amorphous-phase GeSe₂, one H2 molecule, at one cell's bottleneck, centred 2.59 Å from the nearest atom of the undisturbed glass, closest contact H to Se 2.77 Å
functional: r²SCAN+rVV10
remark: a learned potential made the glass
hop length: 4.5 angstrom
max net atomic shift over the hop (glass atoms only): 0.5 angstrom
energy barrier for that single jump from its higher-energy side at coarser settings: 0.27 eV
diffusion barrier of that individual hop from its more stable site, with coarser settings: 0.34 eV

amorphous-phase Ga₂O₃, one N2 molecule, at one cell's bottleneck, in a ring of 5 Ga and 5 O atoms, centred 1.68 Å from the nearest atom of the undisturbed glass, closest contact N to O 2.17 Å
functional: r²SCAN+rVV10
remark: a learned potential made the glass; for the intact gas, which may also react with the glass; a lower path may be missing
hop length: 4.9 angstrom
max net atomic shift over the hop (glass atoms only): 1.5 angstrom
energy barrier for that single jump from its higher-energy side at coarser settings: 1.25 eV
diffusion barrier of that individual hop from its more stable site, with coarser settings: 1.46 eV

amorphous-phase Zr₂Al₂O₇, one N2 molecule, at one cell's bottleneck, in a ring of 3 Al, 2 Zr and 5 O atoms, centred 1.45 Å from the nearest atom of the undisturbed glass, closest contact N to O 2.20 Å
functional: r²SCAN+rVV10
remark: a learned potential made the glass; bonds of the glass change; for the intact gas, which may also react with the glass; a lower path may be missing
hop length: 3.6 angstrom
max net atomic shift over the hop (glass atoms only): 1.7 angstrom
energy barrier for that single jump from its higher-energy side at coarser settings: 0.35 eV
diffusion barrier of that individual hop from its more stable site, with coarser settings: 3.19 eV